Computed values

ordered SrGe0.25Si0.75O4H2 (space group P1) was studied in HSE06 with spin-orbit coupling where it matters, at 300 K, where its density of states effective mass for electrons mde with the HSE06 hybrid functional equals 0.47 m_e.

CaScAl3O7 (space group P21/c) was studied in HSE06 with spin-orbit coupling where it matters, at 300 K, where its density of states effective mass for electrons mde with the HSE06 hybrid functional equals 0.51 m_e.

Ca7MgMn15BeP16 (space group P1) (carriers: electrons) was studied in HSE06 with spin-orbit coupling where it matters, at 300 K (remark: without spin-orbit coupling), where its density of states effective mass for electrons mde with the HSE06 hybrid functional equals 0.58 m_e.

ZnSO4 (zinc sulphate) (space group Pna21) was studied in HSE06 with spin-orbit coupling where it matters, at 300 K, where its density of states effective mass for electrons mde with the HSE06 hybrid functional equals 0.48 m_e.

Within HSE06 with spin-orbit coupling where it matters, at 300 K, ordered Mg0.5Cd0.5BeS2 (space group P21) (carriers: electrons) is found to have a density of states effective mass for electrons mde with the HSE06 hybrid functional of 0.35 m_e.

Within HSE06 with spin-orbit coupling where it matters, at 300 K, Ga(OH)2F (space group P-1) (carriers: electrons) is found to have a density of states effective mass for electrons mde with the HSE06 hybrid functional of 0.42 m_e.

Within HSE06 with spin-orbit coupling where it matters, at 300 K, Mg3Be8Al6Ge2N16 (space group C2/m) is found to have a density of states effective mass for electrons mde with the HSE06 hybrid functional of 0.37 m_e.

delafossite copper scandium oxide (space group R-3m) was studied in HSE06 with spin-orbit coupling where it matters, at 300 K, where its density of states effective mass for electrons mde with the HSE06 hybrid functional equals 1.80 m_e.

monoclinic GaAlO3 (space group C2/m) was studied in HSE06 with spin-orbit coupling where it matters, at 300 K, where its density of states effective mass for electrons mde with the HSE06 hybrid functional equals 0.35 m_e.

SrGa12O19 (strontium hexagallate) (space group P63mc) was studied in HSE06 with spin-orbit coupling where it matters, at 300 K, where its density of states effective mass for electrons mde with the HSE06 hybrid functional equals 0.29 m_e.

HgW2Se2S2 (space group P-3m1) (carriers: both) was studied in HSE06 with spin-orbit coupling where it matters, at 300 K, where its density of states effective mass for electrons mde with the HSE06 hybrid functional equals 1.07 m_e and its HSE06 hole DOS mass equals 1.05 m_e.

MgSnO3 (space group R3c) was studied in HSE06 with spin-orbit coupling where it matters, at 300 K, where its density of states effective mass for electrons mde with the HSE06 hybrid functional equals 0.32 m_e.

Mg3ZnO4 (space group Cmmm) was studied in HSE06 with spin-orbit coupling where it matters, at 300 K, where its density of states effective mass for electrons mde with the HSE06 hybrid functional equals 0.33 m_e.

Within HSE06 with spin-orbit coupling where it matters, at 300 K, GeO(SO4) (space group C2/c) is found to have a density of states effective mass for electrons mde with the HSE06 hybrid functional of 0.67 m_e.